Calculated properties

As substituting for Te in WSTe [P-6m2] (1 in 8) was studied in r2SCAN+D3(BJ)-ATM, where its substitution energy E<sub>sub</sub> equals 0.35 eV.
the AlPtCoMn (110) surface [F-43m] (slab thickness = 4.2 Å) was studied in LDA (VWN), where its calculated electronic band gap equals 0.00 eV.
Within TASK, a Se-on-Br substitution (site 1 of 2) in Li<sub>2</sub>BrI [Cm] (1 of 12 replaced) is found to have a total magnetic moment per cell of 1 Bohr magnetons and a largest local spin magnetic moment μ<sub>spin</sub> of 0.379 Bohr magnetons.
Within r2SCAN+rVV10, a Mn-on-Ga substitution in ZnGaInO<sub>4</sub> [R3m] (1 of 4 replaced) is found to have a calculated width of the largest electronic gap close to E<sub>F</sub> of 1.468 eV and a calculated occupied-unoccupied gap of 1.468 eV. Measurements on undoped ZnGaInO4 (R-3m) find a band gap of 3.5 eV (single crystal).